We ran DFT-r2SCAN on an N DB (two Si backbonds) + F near the Si₃N₄/Si(001) interface (a-Si₃N₄ side of interface 1, d = 0.4 Å) (remark: one site in one model; the defect moves or rebonds away from this site; the site was built around H, so may be tight; a lower structure may be missing; its depth differs with its charge; not checked against measurements) and found that its Eb (>0 bound) vs. interstitial F at 4.5 Å in a-Si₃N₄, EF = E_VBM(Si) is -2.32 eV, its F binding energy, EF at the center of the Si band gap, reference interstitial F 4.5 Å into amorphous Si₃N₄, positive when bound is -2.73 eV and its F passivation (binding) energy vs. interstitial F at 4.5 Å depth in amorphous Si₃N₄, EC − EF = 0 in Si, positive if bound is -3.49 eV.